Calculated properties

r²SCAN predicts that C₃V₂W₂ (C2/m) has a mean distance from the W site to its 4 nearest neighbours of 2.115 Å.